First-principles data

Task: estimate the rVV10 result for a P-for-Se substitution (PSe) (site 2 of 6) in HfPt3Se6Te2 [No. 156] (1 in 18).
Answer: substitution energy 0.63 eV

Q: What does DFT-PBEsol give for Pd substituting for Cu in IrRhCuSi [F-43m] (1 in 8)?
A: The substitution energy is 1.10 eV.

Task: estimate the PET-OMat-S (machine-learned potential) result for a Li-for-Cu substitution (LiCu) (site 3 of 3) in TiCu3Zn4 [No. 123] (1 in 12).
Answer: substitution energy -0.52 eV

Q: What does DFT-r2SCAN give for a Rh-for-Si substitution (RhSi) in wurtz-stannite MgCu2SiSe4 (1 in 4)?
A: The substitution energy is 1.79 eV.

Task: estimate the MACE-MPA-0 (machine-learned potential) result for Ga substituting for In (4-fold site) in InBr2 [Pnna] (1 in 16).
Answer: substitution energy -0.19 eV

Task: estimate the DFT-HSE06 result for a Rb-for-Na substitution (RbNa) in Na2CdBr4 [No. 65] (1 in 8) (remark: doubtful: it includes the strain energy of another functional's geometry).
Answer: substitution energy -0.07 eV

Q: What does DFT-PBEsol give for a La-for-Y substitution (LaY) (next to 2 As and 4 Se) in Y4AsSe3 [No. 221] (1 in 16)?
A: The substitution energy is -0.03 eV.

Task: estimate the r2SCAN+SOC result for a Lu-for-Nb substitution (LuNb) (next to 5 Au and 9 Nb) in Nb3Au2 [No. 139] (1 in 15).
Answer: substitution energy -0.30 eV

Task: estimate the DFT (LDA) result for a Si-for-P substitution (SiP) in B4PAs2Sb [No. 25] (1 in 8) (remark: doubtful: it includes the strain energy of another functional's geometry).
Answer: substitution energy 1.06 eV

Task: estimate the AM05 result for a Sb-for-Zn substitution (SbZn) in chalcopyrite ZnSiAs2 (1 in 16) (remark: doubtful: it includes the strain energy of another functional's geometry).
Answer: substitution energy 2.79 eV

Q: What does DFT-r2SCAN give for a Bi-for-Au substitution (BiAu) in L12-ordered Au3Cu (1 in 24)?
A: The substitution energy is 1.06 eV.

Task: estimate the SOGGA11 result for an In-for-P substitution (InP) in chalcopyrite-type CuPN2 (1 in 8) (remark: doubtful: it includes the strain energy of another functional's geometry).
Answer: substitution energy 3.31 eV